Calculated properties

monoclinic SnGe₂SiS₅ (Cm)
functional: PBE
remark: doubtful
direction-averaged hole mass mh (harmonic mean): 0.661 m_e

rhombohedral Al₂Te₃ (R3)
functional: PBEsol
remark: doubtful
average high-frequency dielectric constant: 8.909
static refractive index n(0) averaged over directions: 2.985